When rhombohedral LiOsO3 (lithium osmate) in No. 167 is calculated with r2SCAN, the formation enthalpy is -1.51 eV per atom.
We ran r2SCAN on orthorhombic Y-Pt-Au compound Y4Pt3Au in No. 25 and found that its average atomic basin volume of yttrium from Bader analysis is 15.3 Å³, its average atomic basin volume of platinum from Bader analysis is 29.8 Å³ and its average atomic basin volume of gold from Bader analysis is 29.6 Å³.
We ran HSE06 on rhombohedral CaSn(BO3)2 in No. 148 and found that its computed smallest direct gap is 6.24 eV, its computed band-gap energy (incl. SOC) is 5.88 eV and its computed smallest direct gap including spin–orbit coupling (SOC) is 6.24 eV.
We ran r2SCAN on Ta4AlC2As in P-6m2 and found that its As 4s PDOS per atom integrated over occupied states is 1.5, its DOS-weighted average of E − E_F over occupied As 4s states is -12.40 eV, its As 4p PDOS per atom integrated over occupied states is 3.6 and its DOS-weighted average of E − E_F over occupied As 4p states is -4.57 eV.